At the r2SCAN on HSE06 geometries level, Co on Ti's site in anatase TiO2 (I41/amd) (charge +2, spin 3/2, about C1 symmetry, nucleus: Co with 6 O at 1.76 to 1.93 Å, part of the defect and with the most spin) (remark: not checked against measurements; a lower, rearranged state exists) shows a quadrupole coupling eQVzz/h of ⁵⁹Co of -69.0 MHz.
At the r2SCAN on HSE06 geometries level, a complex of La replacing Hf and Ta replacing Hf (LaHf–TaHf) in polar orthorhombic HfO2 (Pca21) (charge -3, spin 1/2, about C1 symmetry, nucleus: Hf with 7 O at 2.07 to 2.50 Å, 3.05 Å from the atom with the most spin) (remark: the electron may be partly the host's own) shows a net spin on the atom (in its Voronoi cell) of 0.111 electrons.
According to ωB97M-V/C-PCM//B3LYP-D4, the aqueous cleavage of the Ge-O bond of GeH(SiH3)2-OH (a cluster model of SiGe) by water (3 further explicit waters, in pure water, associative path) (remark: this method missed its lab check; in ωB97M-V/SMD it lies below a neighboring minimum, so is no barrier from that side) has a Gibbs energy of the first transition state relative to the separated reactants (Ge-O forms and 2 H transfers, 25 °C) of 103.0 kJ/mol and a Gibbs energy of the second transition state relative to the separated reactants (Ge-O breaks and 2 H transfers, 25 °C) of 102.6 kJ/mol.
According to r2SCAN+rVV10//rev-vdW-DF2, layer of F adatoms on the Al-terminated (10-11) surface of Ni2Al3 (periodic surface cell of 1.21 square nanometres) (remark: not checked against measurements) has a mean formation energy per adsorbate (0.8 per nm², against F2(g)) of -5.05 eV and a mean formation energy per adsorbate (4.1 per nm², against F2(g)) of -4.92 eV.
According to r2SCAN-D4/SMD//B3LYP-D4 with no outer waters, the aqueous equilibrium [As(C3H2O4)(OH)4]⁻ + C3H4O4 ⇌ [As(C3H3O4)2(OH)4]⁻ (ligand, in any protonation state: malonate) (remark: not checked against measurements, and ωB97M-V/SMD's mean absolute error on binding constants is 9.3 log units) has a log10 of the equilibrium constant at 25 °C of -2.3.
According to rev-vdW-DF2, the band of the bend of OH bonded to two Zn (mixed with the bend of OH bonded to Ga; the higher in wavenumber of 2 such; one mode per cell) at the reacting site before the step O-SiH3* + H2O → O-SiH2(OH)* + H2 (earlier: SiH3(NiPr2) binds at O-H and loses NiPr2 as HNiPr2) on a-InGaZnO4 with 6.9 surface OH sites per nm² (slab model with a cell area of 1.2 nm²) (remark: such values missed their lab check in r2SCAN+rVV10; one small patch, and a learned potential made the glass) has a harmonic wavenumber of 889 cm-1.
According to r2SCAN-D4//ωB97X-D3(BJ), an intermediate of the gas-phase reaction RuCp2 + Si(OH)(OSiH3)3 → RuCp(OH) + Si(OSiH3)3(cyclo[CHCHCHCHCH]) (singlet, with both the old and the new bonds; second reactant: a molecular model of a lone silanol; surface modeled: silica) (remark: not checked against measurements) has an enthalpy at 298 K relative to the separated reactants of 179.9 kJ/mol.
According to PBE0-D3(BJ)/SMD//B3LYP-D4, hydrolytic cleavage of the aluminum–phosphorus bond of the AlP model compound Al(OH)2(H2O)-PH2 by H2O in an aqueous medium (+3 explicit H2O, pure H2O, hydrolysis) (remark: this method missed its lab check; includes the metal's uptake of water; the metal may hold too few waters) has a Gibbs energy of the reactant complex relative to the separated reactants (25 °C) of -23.7 kJ/mol, a Gibbs energy of the transition state relative to the separated reactants (Al-P breaks and H transfer, 25 °C) of 29.3 kJ/mol and a Gibbs energy of the product complex relative to the separated reactants (25 °C) of -83.1 kJ/mol.